compound & system & functional & remark & result \\
\hline
elementary step CH3OH* → CH3O* + H* on EtCp-covered Ru(0001) (1.9 EtCp nm⁻²) & 1.59 nm² cell & optB88-vdW//rev-vdW-DF2 & not checked against measurements & reaction energy with each species adsorbed separately -0.66 eV \\
the reaction cyclo[CCCHCHCH]* → CHCHCHCC* on Mo(111) & - & RPBE//rev-vdW-DF2 & not checked against measurements & reaction energy with each species adsorbed separately -0.19 eV \\
amorphous Si3N4 surface with 4.3 NH2 nm⁻² and 4.3 NH nm⁻² & reaction N-H* + Ru(tmm)(CO)3 → N-Ru(CO)3(tmm·H)* (Ru(tmm)(CO)3 = tricarbonyl(trimethylenemethane)ruthenium) at a full inhibitor layer of hexafluoroacetylacetone (enol) (bound by Hhfac + NH2* → C5HO2F6* + NH3; 1.7 per nm²), 1.16 nm² cell & HSE06-D3(BJ)//r²SCAN+rVV10 & not checked against measurements; its edge-sharing tetrahedra may be unusually reactive; one patch of a glass that a learned potential made; the slab has a lower form & energy change of reaction from isolated reactants to adsorbed products 1.20 eV \\
dissociation of adsorbed AlI2 into AlI* and I* on Al-terminated θ-CuAl2(001) & - & RPBE//rev-vdW-DF2 & this method puts whole depositions too far uphill & reaction energy with each species adsorbed separately 0.18 eV \\
clean tungsten (110) surface & reaction Hf(NMe2)4 → Hf(NMe2)3* + NMe2* (Hf(NMe2)4 = tetrakis(dimethylamido)hafnium) at a full inhibitor layer of diethyl sulfide (bound by Et2S → C2H5S* + C2H5*; 2.7 per nm²), less one molecule per cell,, 1.48 nm² cell & optB88-vdW//r²SCAN+rVV10 & not checked against measurements; the inhibitors move aside, over an unknown barrier & energy change of reaction from isolated reactants to adsorbed products -0.47 eV \\
HfO2 (amorphous) & reaction Hf-O + HCl → Hf-Cl + H-O of one molecule with one Hf-O bond, at one 2.12 Å bond picked as typical, with the attacked Hf bonded to 6 O, and the leaving O to 4 Hf at angles of 89°, 102° and 137° to the bond & rev-vdW-DF2 on r²SCAN+rVV10 geometries & the same calculation in r2SCAN+rVV10 missed its lab check on reaction energies; a learned potential made the glass; other bonds change too; the search is unsure in glasses with a metal; the molecule falls apart with no barrier & E(product) − E(empty glass) − E(free molecule) 1.80 eV \\
amorphous silicon oxycarbide with 9% C and no H (modelled as Si42C10O64) & reaction Si-C + NH3 → Si-NH2 + H-C of one molecule with one Si-C bond, at one 1.89 Å bond picked as typical, with the attacked Si bonded to 2 O and 2 C, and the leaving C to 4 Si at angles of 84°, 103° and 112° to the bond & r²SCAN on r²SCAN+rVV10 geometries & the same calculation in r2SCAN+rVV10 missed its lab check on reaction energies; the glass is a bond-switching model; other bonds change too & E(product) − E(empty glass) − E(free molecule) 1.14 eV \\
non-crystalline SiO2 with 4.1 surface OH groups per square nanometer & reaction [C2H3O2]* + Ti(NMe2)4 → NMe2* + [C2H3O2]Ti(NMe2)3 (Ti(NMe2)4 = tetrakis(dimethylamido)titanium) at a full inhibitor layer of acetic acid (bound by AcOH + OH* → C2H3O2* + H2O; 3.4 per nm²), 1.45 nm² cell & HSE06-D3(BJ)//r²SCAN+rVV10 & not checked against measurements; one patch of a glass that a learned potential made; the slab has a lower form & energy change of reaction from isolated reactants to adsorbed products -0.06 eV \\
bare Cu(111) & reaction Mo(MeCp)(CO)2(NO) → C8H6MoNO3* + H* (by C-H scission; Mo(MeCp)(CO)2(NO) = dicarbonyl(methylcyclopentadienyl)(nitrosyl)molybdenum), 0.88 nm² cell & rev-vdW-DF2//r²SCAN+rVV10 & not checked against measurements & energy change of reaction from isolated reactants to adsorbed products -0.25 eV \\
O-covered TiN(111) (1 ML O in the sites the next N layer would occupy), 1/3 of the O carrying H & reaction O-H* + MoO2Br2 → O-MoO2Br* + HBr, 0.93 nm² cell & optB88-vdW//r²SCAN+rVV10 & not checked against measurements; a structure isn't fully relaxed & energy change of reaction from isolated reactants to adsorbed products -0.37 eV; net reaction energy with reactants and products at infinite separation -0.32 eV; product desorption energy 0.06 eV \\
surface step Al(Me-amd)(CH3)2* → Al(CH3)2* + Me-amd* on the Al/Rh-terminated RhAl(110) surface & Me-amd: N,N'-dimethylacetamidinate & rev-vdW-DF2 & this method puts whole depositions too far uphill & reaction energy with each species adsorbed separately 0.12 eV \\
the reaction Rh(hfac)(CO)2* → Rh(hfac)(CO)* + CO* on Rh(211) & hfac: hexafluoroacetylacetonate & optB88-vdW//rev-vdW-DF2 & this method puts whole depositions too far uphill & reaction energy with each species adsorbed separately -0.47 eV \\
Si0.5Ge0.5(100)-(2×1), with one Cl on each dimer atom & etch step (*Ge)SiCl3 → *GeCl + SiCl2(g) (SiCl2 leaving; once the site has reacted with 2 Cl2), at the Si that starts bonded to Cl at 2.07, Cl at 2.07, Cl at 2.08, Cl at 2.69 and Ge at 2.55 Å, whose 2.07 Å bond breaks, whose 2.55 Å bond breaks, 1.22 nm² cell & HSE06-D3(BJ)//r²SCAN+rVV10 & not checked against measurements; includes the strain of a crowded layer; may include the relief of strain in an etched pit; one random arrangement of the alloy; other bonds change too & reaction energy (to the adsorbed products, before desorption) 0.94 eV \\
reaction Si(CH3)(N(C(CH3)(NCH3))(CH3))* → SiN(C(CH3)(NCH3))(CH3)* + CH3* on Ir(111) & - & rev-vdW-DF2 & not checked against measurements & reaction energy with each species adsorbed separately 0.71 eV \\
dissociation of adsorbed SiBrI into SiI* and Br* on Si-terminated C54 TiSi2(111) & - & r²SCAN+rVV10//rev-vdW-DF2 & not checked against measurements & reaction energy with each species adsorbed separately 0.01 eV \\
fluorine-passivated β-Ga2O3(010) with 11.6 fluorine atoms per nm² & ligand transfer F* + HCOOH → HCOO* + HF, which hands HCOO to a top Ga atom (originally bonded to 3 F and 2 O), 1.37 nm² cell & ωB97M-V//r²SCAN+rVV10 & not checked against measurements; the product has a lower form; the surface is metastable, as it has a lower form & reaction energy ΔE = E(separated products) − E(separated reactants) -0.65 eV; desorption energy (E_des) of the gas-phase product 0.87 eV \\
surface reaction Ti(CH3)Cl3* + AlCl2* → Ti(CH3)Cl2* + AlCl3* on the Al-terminated γ-TiAl(110) surface & - & r²SCAN+rVV10//rev-vdW-DF2 & this method puts whole depositions too far uphill; the energy of spin polarization is rev-vdW-DF2's; the slab's lower magnetic state isn't used & reaction energy with each species adsorbed separately 0.36 eV \\
clean cobalt (0001) surface & reaction [C5H7O2]* + HfCl4 → Cl* + [C5H7O2]HfCl3* at a full inhibitor layer of acetylacetone (enol) (bound by Hacac → C5H7O2* + ½ H2; 2.7 per nm²), 1.47 nm² cell & r²SCAN+rVV10 & not checked against measurements & energy change of reaction from isolated reactants to adsorbed products -1.12 eV \\
CCCCC* → CCCC* + C* on Si-terminated IrSi(011) (b < a < c setting) & - & rev-vdW-DF2 & not checked against measurements & reaction energy with each species adsorbed separately 0.92 eV \\
non-crystalline Al2O3 with 7.2 surface OH groups per square nanometer & reaction SiH3(nBu) → SiH2(nBu)* + H* (SiH3(nBu) = butylsilane), 1.11 nm² cell & ωB97M-V//r²SCAN+rVV10 & not checked against measurements; one patch of a glass that a learned potential made; the product is barely a minimum; the slab has a lower form & energy change of reaction from isolated reactants to adsorbed products 0.00 eV \\
dechlorination step TiCpCl3* + AlCl2* → TiCpCl2* + AlCl3* on the Al termination of Al3Ti(110) & - & r²SCAN+rVV10//rev-vdW-DF2 & this method puts whole depositions too far uphill; may include the slab's own magnetism & reaction energy with each species adsorbed separately -1.11 eV \\
elementary step CH3CH2CH3* + * → CH3CHCH3* + H* on NiSi2(111) with Si termination & - & r²SCAN+rVV10//rev-vdW-DF2 & not checked against measurements & reaction energy with each species adsorbed separately -0.58 eV \\
the reaction CH2CO* + O* → CHCO* + OH* on Pt(111) & - & optB88-vdW//rev-vdW-DF2 & not checked against measurements & reaction energy with each species adsorbed separately 0.03 eV \\
F-terminated Si(100)-(2×1), one F per dimer atom & etch step (*Si)SiF3 → *SiF + SiF2(g) (SiF2 leaving; once the site has reacted with 2 F2), 1.18 nm² cell & ωB97M-V//r²SCAN+rVV10 & r2SCAN+rVV10 missed its lab check on desorption & ΔEr for forming the separated products 2.17 eV; desorption energy (E_des) of the gas-phase product 0.28 eV \\